Calculated properties

Li(110) (Im-3m)/NdB6(111) (Pm-3m) interface
functional: r²SCAN+rVV10
work per unit area to separate the interface into two free surfaces: 1.47 J/m^2
shortest nearest-neighbour distance across the interface: 2.23 Å
contact potential difference V_CPD: -0.932 eV

LaPd3(110) (Pm-3m)/LaYO3(100) (Pnma) interface
functional: r²SCAN+rVV10
remark: this method failed a lab check: work of separation
work per unit area to separate the interface into two free surfaces: 1.97 J/m^2

Ag(111) (Fm-3m)/Pt(111) (Fm-3m) interface
functional: r²SCAN+rVV10
work per unit area to separate the interface into two free surfaces: 3.07 J/m^2
shortest nearest-neighbour distance across the interface: 2.65 Å
contact potential difference V_CPD: -1.34 eV

ScS(100) (Fm-3m)/GaSb(110) (F-43m) interface
functional: r²SCAN+rVV10
remark: this method failed a lab check: work of separation
work per unit area to separate the interface into two free surfaces: 0.739 J/m^2

AlP(110) (F-43m)/NiF2(110) (P4_2/mnm) interface, lattice match 2
functional: r²SCAN+rVV10
work per unit area to separate the interface into two free surfaces: 1.62 J/m^2
shortest nearest-neighbour distance across the interface: 1.72 Å
interface dipole: -0.558 eV

InAs(111)A (F-43m)/KErTe2(0001) (R-3m) interface, lattice match 2
functional: r²SCAN+rVV10
work per unit area to separate the interface into two free surfaces: 0.535 J/m^2
shortest nearest-neighbour distance across the interface: 3.09 Å
interface dipole: 2.76 eV

Au(100) (Fm-3m)/BaZrN2(001) (P4/nmm) interface
functional: r²SCAN+rVV10
remark: this method failed a lab check: work of separation
work per unit area to separate the interface into two free surfaces: 0.991 J/m^2

I41/amd ZrSiO4(110) on Fddd Ag2SO4(111)
functional: r²SCAN+rVV10
work per unit area to separate the interface into two free surfaces: 0.781 J/m^2
shortest nearest-neighbour distance across the interface: 2.11 Å
interface dipole: 1.65 eV